Computed values

With HSE12, we obtain for a V_{Ni}× center in NiAl₇ (Fm3̄m) (supercell size: 64 atoms) (remark: doubtful) a N(E) within ~0.4 eV of EF of 0.344 states/eV per atom.
With HSE06 hybrid DFT, we obtain for RuPt8 (I4/mmm) a N(E) within ~0.4 eV of EF of 1.072 states/eV per atom.
With HSE06 hybrid DFT, we obtain for Cd₃La₄Ge (P4/mmm) a N(E) within ~0.4 eV of EF of 0.745 states/eV per atom.
Calculations on an Ir_{Ni} center in hcp Ni (1/36 substitution) with DFT (PBEsol) yield a N(E) within ~0.4 eV of EF of 1.612 states/eV per atom, a spin polarization P close to the Fermi level of -66.30 % and a largest on-site spin moment of 0.700 μB.
Calculations on Sr2NiGe2 (C2/m) with DFT (PBEsol) yield a N(E) within ~0.4 eV of EF of 0.617 states/eV per atom.
Calculations on a Li_{Cu} center (site 1 of 2) in Cu₆InGa (P6̄m2) (1/36 substitution) with GAM yield a N(E) within ~0.4 eV of EF of 0.288 states/eV per atom.
Calculations on SrPd₃Cu₂ (P6/mmm) with DFT (PBEsol) yield a N(E) within ~0.4 eV of EF of 0.517 states/eV per atom.
With r2SCAN-L, we obtain for MgRuRhSi (F4̄3m) a N(E) within ~0.4 eV of EF of 0.359 states/eV per atom.
With rVV10, we obtain for a Wᵢ× center in NbW₃Se₅Te₃ (P3m1) (supercell size: 36 atoms) a N(E) within ~0.4 eV of EF of 0.193 states/eV per atom.
Calculations on a Ti_{Ta}× center in Ti₂TaRuAl₄ (Pmm2) (supercell size: 32 atoms) with r2SCAN+SOC yield a N(E) within ~0.4 eV of EF of 0.639 states/eV per atom.
Calculations on an Al_{Pt} center in A15 V₃Pt (12.5% Al-doped) with HSE06 hybrid DFT yield a N(E) within ~0.4 eV of EF of 0.615 states/eV per atom.
Calculations on a V_{Mg}× center in MgLa₂YO (P4/mmm) (supercell size: 40 atoms) with DFT (PBEsol) yield a N(E) within ~0.4 eV of EF of 0.867 states/eV per atom.
Calculations on ScTaC₂ (Pmmn) with WC yield a N(E) within ~0.4 eV of EF of 0.165 states/eV per atom.
With vdW-DF-cx, we obtain for a neutral Sn vacancy (next to 2 Si and 2 Sn) in Sn4GeSi3 (P1) (32-atom cell) a N(E) within ~0.4 eV of EF of 0.203 states/eV per atom.
Calculations on an Al_{Co}× center (13-fold site) in Co₂Cu₂Al₃ (Cm) (supercell size: 35 atoms) with DFT (PBEsol) yield a N(E) within ~0.4 eV of EF of 0.530 states/eV per atom, a spin polarization P close to the Fermi level of -19.02 %, a total spin magnetic moment of the cell of 3.818 μB and a largest on-site spin moment of 0.778 μB.
With DFT (PBEsol), we obtain for a V_{Zr}× center (13-fold site) in Zr₆MnSn₂ (P6̄2m) (supercell size: 27 atoms) a N(E) within ~0.4 eV of EF of 1.042 states/eV per atom.